HSE06 with spin-orbit coupling run on cubic Li5AgHg3Sb4 in P-43m finished: HSE06+SOC band gap = 0.00 eV, signed inversion gap at the HSE06 level (positive if normal, negative if inverted) = -0.66 eV
HSE06 with spin-orbit coupling run on hexagonal ZnGaAsPo in P63mc finished: HSE06+SOC band gap = 0.00 eV